HSE06 gives missing O atom with S added, near the boundary of amorphous SiO2 on amorphous InGaZnO4 (model 2) (5.7 Å into the amorphous SiO2 from interface 1) (remark: one site in one model; not checked against measurements) an energy gain on capture of a free S atom (positive if bound) without change of the charge state +1 of 3.79 eV, an energy gain on capture of a free S atom (positive if bound) without change of the charge state 0 of 3.53 eV, an energy required to remove the S atom to a free atom, with the Fermi level at the VBM of amorphous InGaZnO4 of 0.87 eV, a S binding energy with EF at midgap of a-InGaZnO4 (free-atom reference, positive = bound) of 2.86 eV and a dissociation energy for release of a free S atom, EF = E_CBM of a-InGaZnO4 of 3.53 eV.